{"formula": "PdPt3", "sg": "P6_3/mmc, No. 194", "xc": "r2SCAN+SOC", "formation energy from the elements [eV atom⁻¹]": 0.03}
{"formula": "Ca2Pd6Si", "sg": "R-3m", "xc": "DFT (PBEsol)", "formation energy from the elements [eV atom⁻¹]": -0.75}